Computed values

Calculations on the elementary step CoI* → Co* + I* on the (110) surface of CoAl with mixed Al/Co termination with harmonic transition-state theory on RPBE//rev-vdW-DF2 (remark: the program warned about an electronic state; no saddle, as the path falls straight to the products) yield a lg(k_fwd/s⁻¹) at 200 °C of 11.8, a lg(k_fwd/s⁻¹) at 300 °C of 11.8 and a lg(k_fwd/s⁻¹) at 400 °C of 11.9.